DFT results

## Li2AgNp3S8 [R3m]
HSE results
calculated band gap: 1.02 eV

## Cs2ZrBi2 [Ibam]
HSE results
calculated band gap: 0.63 eV

## Fr2Ni3S4 [Fmmm]
HSE results
calculated band gap: 2.41 eV

## Nb2AsS10 [P2_12_12]
HSE results
calculated band gap: 1.81 eV

## CaPdGe [Pnma]
r²SCAN results
calculated band gap: 0.00 eV

## omega-Zr [P6/mmm]
r²SCAN results
calculated band gap: 0.00 eV
experiment: band gap = 0 eV (ω, a metal, no gap)

## GeTe2 [I-42d]
GW (G₀W₀@r2SCAN) results
calculated band gap: 0.96 eV
experiment: GeTe2 (phase not stated): optical gap = 0.84 eV (film, annealed at 60 °C, partly crystallised, Tauc plot)

## KCrVCl6 [P-31c]
r2SCAN+U+rVV10 results
calculated band gap: 1.05 eV

## YNi3Co4O12 [Im-3]
HSE results
calculated band gap: 2.35 eV

## LiNbO3-type magnesium metastannate
HSE results
calculated band gap: 4.14 eV
experiment: MgSnO3 (phase not stated): optical gap = 3.38 eV (film, direct allowed, spray-deposited from 1:1 Mg:Sn solution, annealed at 500 C, Tauc plot)

## SrNbF6 [C2]
HSE results
calculated band gap: 2.47 eV

## RbKNaBP2 [C2/m]
HSE results
calculated band gap: 2.59 eV

## Rb2KVCl6 [C2/m]
r2SCAN+U+rVV10 results
calculated band gap: 1.58 eV

## AgTiTe3 [P2_1/m]
HSE results
calculated band gap: 0.00 eV

## Ce2AcNpO8 [Pmmm]
HSE results
calculated band gap: 2.83 eV

## Ca3Pt7Si4 [C2/m]
r²SCAN results
calculated band gap: 0.00 eV

## CaEuAuBi [F-43m]
HSE results
calculated band gap: 0.14 eV

## CeGdAl2O6 [Imm2]
HSE results
calculated band gap: 3.33 eV

## CsPtTeO6 [P312]
HSE results
calculated band gap: 1.15 eV

## Au4GaBi5 [C2/m]
r2SCAN+rVV10 results
calculated band gap: 0.00 eV

## Hf3FeRu4 [P4/mmm]
r²SCAN results
calculated band gap: 0.00 eV

## C10H8BiCl3N2 [P-1]
r2SCAN+rVV10 results
calculated band gap: 2.70 eV

## Ra2PtH4 [I4/mmm]
HSE results
calculated band gap: 2.51 eV

## Ti2Se3 [Cc]
HSE results
calculated band gap: 0.72 eV